| Crystal | Space group | System | Method | Remark | Result |
|---|---|---|---|---|---|
| Ag3ZnIn8 | Pm-3m | (111) surface, 7.5 Å thick film | r2SCAN+D4 | doubtful | density of electronic states g(E) within roughly 0.2 eV on either side of the Fermi level 0.350 states/eV per atom |
| Sr2In4O7N | P1 | short dopant–dopant distance | r2SCANh | doubtful: it includes the strain energy of another functional's geometry | pair association energy (negative favors association) -0.007 eV |
| CePd2Al3In5 | Cm | - | hybrid DFT (HSE06) | - | calculated band gap 0.00 eV |
| Mg2ZnNiO4 | Pm | - | DFT-PBEsol | doubtful: the cell and its end members may not have kept one structure | enthalpy of mixing ΔH_mix from the P3m1 end members MgZnO2 and MgNiO2 62.45 meV per atom |
| Fe9Al8In4 | P1 | - | hybrid DFT (HSE06) | - | net magnetization 0.97 μB per atom |
| K2CuNbSe4 | Fddd | (010) surface, 16.7 Å thick film | HISS | - | ionization energy 5.51 eV |
| alpha-GeTe | R3m | Be substituting for Ge, 1 in 16 | DFT-PBEsol | - | substitution energy E_sub 0.39 eV |
| TaNiRh | C2 | - | DFT-PBEsol | - | calculated density 13.65 g/cc; nearest-neighbor distance averaged over all atoms 2.606 Å; average distance d_avg from Rh to the 12 nearest atoms 2.743 Å; average distance d_avg from Ni to the 12 nearest atoms 2.732 Å |
| Ca6VS7O | I4mm | - | hybrid DFT (HSE06) | - | directional harmonic mean hole mass ⟨1/mh*⟩⁻¹ 0.782 m₀; largest on-site spin moment 0.819 Bohr magnetons |
| Sc2Ir5B2Si | P4/mbm | neutral Sc-on-Ir antisite (4-fold site), 40-atom cell, from the pure elements | SevenNet-l3i5 (machine-learned potential) | - | E_form 0.94 eV |
| Sc6BiSe3 | P21/m | (100) surface, 10.0 Å thick film | HSE12s | - | density of electronic states g(E) within roughly 0.2 eV on either side of the Fermi level 0.562 states/eV per atom |
| Y2CuAs2 | P63/mmc | (11-20) surface, 4.1 Å film | DFT (LDA) | doubtful: it includes the strain energy of another functional's geometry | γ_surf 1.42 J/m² |